Calculated properties

With PBEsol, we obtain for a free-standing 2D crystal of nickelous oxide an E_vac − E_F of 4.95 eV.